First-principles data

Formula	Symmetry	System	Functional	Remark	Result	experimental value
CdI	I4/mmm	-	r2SCAN+rVV10	-	volume 34 Å³ per atom	-
Li2OsO5	Cm	-	r2SCAN+rVV10	-	formation energy -1.4 eV per atom	-
silicon in GaN	-	-	VASP (PBE+U)	-	level above the valence edge 1.538 eV; DLTS peak temperature 1120 K; radiative electron capture coefficient 0.177 10⁻¹³ cm³/s	-
Co2ZrGe	Fm-3m	-	r2SCAN	-	energy of the cheapest swap of two unlike atoms 3.00 eV	-
complex of a 4-fold coordinated vacancy with neighboring Zr and Mg atoms in Y2O3 for Δμ(O) = −2 eV	-	-	VASP (PBEsol, Makov-Payne)	-	depth of the first electron 1.72 eV; relaxation energy of the first electron 0.887 eV; correlation energy U 0.736 eV; binding energy 1.02 eV	-
Ac3Mg3Ni2Zn(10-11) surface	P-62m	NM calculation	r2SCAN	-	surface energy 0.8 J/m²	-
SrCCl	C2/m	-	r2SCAN+rVV10	-	volume 23 Å³ per atom	-
Ti(HPO3)2	P-3	-	r2SCAN+rVV10	-	energy above competing phases -10 meV/atom	-
distrontium diphosphate	Pnma	-	r2SCAN	-	hole self-trapping energy 0.88 eV; depth of the self-trapped hole's level 2.37 eV	-
NpSi3	Pm-3m	-	r2SCAN	-	formation energy -0.3 eV per atom	-
BeCN2	Pmc21	-	r2SCAN	-	magnetic moment 0.0 μB per atom	-
CaAu(010) surface	Cmcm	-	PBE	-	work function 2.7 eV	-
SrSnSe2	Pmn21	point defect H(i)	r2SCAN, against HSE06's band edges	-	defect's donor level, below the conduction-band bottom 0.60 eV; interstitial hydrogen's acceptor level above the valence-band top 0.45 eV; defect's deepest level, from the nearer band edge 0.45 eV	-
MoTe2:Nb ([Nb] = 10^19.3 cm⁻³, growth temperature 800 °C, anion share 0.3)	-	-	our DFT code (r2SCAN)	-	log10 of the holes per cm³ 19.06; supersaturation -0.706 eV	-
AuCu3-type YIn3	-	-	PBE	-	density 7.15 g/cm³; energy above competing phases -76 meV/atom; cohesive energy 3.21 eV/atom; states at Fermi level 0.58 per eV per atom	-
zinc-blende mercury(II) selenide	F-43m	-	r2SCAN	-	formation energy -0.3 eV per atom	formation enthalpy = -10.35 kcal/mol (298 K)
BaIrP	P213	-	r2SCAN+rVV10	-	volume 23 Å³ per atom	-
Rh3Te2	Cmcm	(110) surface	RPBE	-	adsorption energy of O by RPBE 1.48 eV; adsorption energy of OH by RPBE 0.57 eV; adsorption energy of O less that of OH by RPBE 0.91 eV	-
Td-NbIrTe4	Pmn21	-	r2SCAN+rVV10	-	density 8.28 g/cm³; energy above competing phases -25 meV/atom; cohesive energy 4.53 eV/atom; states at Fermi level 0.17 per eV per atom	-
aluminum-doped 4H-SiC with a doping concentration of 10^20.45 cm⁻³, grown at 2200 °C, an anion share of 1 and a hydrogen pressure of 10^−1 bar	-	-	HSE06 with charged-cell correction	hydrogen from H2 or its compound with the anion, whichever gives it the lower chemical potential	acceptor level 0.213 eV	-
K3LaV2O8	C2/m	-	r2SCAN	-	magnetic moment 0.0 μB per atom	-
BaInGeH	R3m	-	r2SCAN+rVV10	-	density 5.57 g/cm³; cohesive energy 3.29 eV/atom; states at Fermi level 0.034 per eV per atom	-
Pb7PtI16	P-1	-	rev-vdW-DF2	-	volume 42 Å³ per atom	-
three-coordinated O vacancy next to Ti and Mg dopants in HfO2 (Δμ(O) = −4 eV)	-	-	VASP (PBEsol, Makov-Payne)	-	depth of the first electron 0.922 eV; relaxation energy of the first electron 0.872 eV; optical depth of the first electron 1.79 eV; correlation energy U 0.538 eV; binding energy 2.29 eV	-
Y3In5(110) surface	Cmcm	-	PBE	-	work function 3.9 eV	-
CH3|Ge2Si2|CH3 with 5.5×10¹² electrons per cm²	-	-	VASP (PBE, rigid bands)	-	Stark shift of the gap 123 meV	-
BaGa2H2	P-3m1	-	r2SCAN	-	formation energy -0.6 eV per atom	-
Y3ThP4(100) surface	Cmmm	-	r2SCAN	-	barrier to splitting adsorbed H2 in r2SCAN 1.34 eV; barrier to splitting gaseous H2 in r2SCAN 1.21 eV; energy of H2's fragments side by side in r2SCAN 1.01 eV; transition-state energy for splitting H2 in r2SCAN 1.21 eV; adsorption energy of whole H2 in r2SCAN -0.13 eV	-
HfZrBi(001) surface	P4/nmm	-	r2SCAN+rVV10	-	work function 4.8 eV	-
AlAsO4-LAU at T = 380 K and p = 3 bar	-	N2 containing 5% Cl2	VASP (PBE-TS)	-	selectivity 238	-
Th(NH2)N(101) surface	P21	-	r2SCAN+rVV10	perhaps lowered by a distortion	surface energy 0.6 J/m²	-
elemental uranium(111) surface	Fm-3m	-	PBE	-	work function 3.3 eV	U (Cmcm): work function = 3.6 eV (photoelectric)